First-principles data

| Crystal | Symmetry | Case | experiment | Method | Remark | Work function Φ [eV] |
|---|---|---|---|---|---|---|
| InS | - | Ge replacing In in a sheet, sublattice concentration 1/18 | - | r²SCAN | doubtful | 4.62 |
| Zr8CN2 (001) surface | C2/m, no. 12 | film 4.9 angstroms in thickness | - | HSE06 | - | 3.94 |
| In4GaTe3Se2 (11-20) surface | R-3m, no. 166 | film 8.4 angstroms in thickness | - | PBEsol | - | 4.47 |
| WPt5 | Cmmm | (010) surface, 11.7 Å film | - | HSE06 | - | 4.93 |
| Y2ZrP3 (100) surface | I4/mmm, no. 139 | film 7.7 angstroms in thickness | - | r²SCAN | - | 3.62 |
| LaRuSn | C2/m | (001) surface, 19.9 Å film | - | r²SCAN | - | 2.78 |
| TaRh (001) surface | P2/m, no. 10 | film 4.5 angstroms in thickness | - | r²SCAN | - | 4.63 |
| Ta3Au2 | I4/mmm | (001) surface, 15.2 Å film | - | r²SCAN+SOC | - | 5.00 |
| Ti2PdSi2 | P4/mbm | (100) surface, 12.4 Å film | - | MS-B86bl | - | 3.57 |
| V5Pd7 (100) surface | C2/m, no. 12 | film 12.2 angstroms in thickness | - | optB88-vdW | - | 4.52 |
| La3ZnIn2 (10-10) surface | P-3m1, no. 164 | film 9.4 angstroms in thickness | - | HISS | - | 3.22 |
| NiCuAl (010) surface | Cmcm, no. 63 | film 5.9 angstroms in thickness | - | r²SCAN | - | 4.64 |
| FePd3 | R-3m | (11-20) surface, 4.1 Å film | - | PBEsol | - | 4.66 |
| Ti5WZn2 | I4/mmm | (100) surface, 4.5 Å film | - | BEEF-vdW | - | 4.31 |
| WB2 (10-11) surface | R-3m, no. 166 | film 12.3 angstroms in thickness | - | rev-vdW-DF2 | - | 4.85 |
| Ca2Mg5Y (100) surface | I4/mmm, no. 139 | film 10.7 angstroms in thickness | - | PBEsol | - | 3.39 |
| KRhTe2 (10-10) surface | P-3m1, no. 164 | film 7.1 angstroms in thickness | - | r²SCAN+D3(BJ) | - | 4.23 |
| Ge3C (11-20) surface | R-3m, no. 166 | film 7.3 angstroms in thickness | - | HSE06 | - | 4.52 |
| Fe2Co2Al7 (010) surface | C2/m, no. 12 | film 7.4 angstroms in thickness | - | r²SCAN | doubtful | 4.04 |
| Y2ScIn2 (100) surface | P4/mbm, no. 127 | film 15.6 angstroms in thickness | - | r²SCAN | - | 3.39 |
| TiNbNi2Zn2 | - | (10-10)-oriented film, ~15 Å thick, outermost Ni replaced by Pd | - | HSE06 | - | 4.65 |
| BaGa (100) surface | I4/mmm, no. 139 | film 3.7 angstroms in thickness | - | r²SCAN+D4+SOC | - | 3.41 |
| HfTaNb2C4 (11-20) surface | R3m, no. 160 | film 7.9 angstroms in thickness | - | r²SCAN | - | 3.64 |
| ε-TaN (10-10) surface | P-62m, no. 189 | film 16.5 angstroms in thickness | TaN (phase not stated): work function 4.3 eV (film, approximate, gate metal) | PBEsol | - | 4.45 |
| Ti2Al3 (110) surface | P4/m, no. 83 | film 13.3 angstroms in thickness | - | PBEsol | - | 3.82 |
| Ag5Al3 | - | (100) film, about 9 Å thick ({103} on the underlying tetragonal axes), with Cu for the outermost Ag | - | HSE06 | - | 4.34 |
| SnSiTe3 | P-31m | sheet, 2 layers | - | r²SCAN | - | 4.89 |
| Lu2Ni2In | P4/mbm | (100) surface, 7.2 Å film | - | r²SCAN+SOC | - | 3.31 |
| FePt5 | P4/mmm | (110) surface, 7.7 Å film | - | PBEsol | - | 5.48 |
| WTi2VC4 (11-20) surface | R3m, no. 160 | film 6.0 angstroms in thickness | - | PBEsol | - | 4.18 |
| Nb3Al2C | P4132 | (001) surface, 5.3 Å film | - | LDA | - | 4.06 |
| La2YRhPd2Sn3 | - | (010)-oriented film, ~13 Å thick ({10-10} of the parent hexagonal lattice) | - | r²SCAN | - | 2.61 |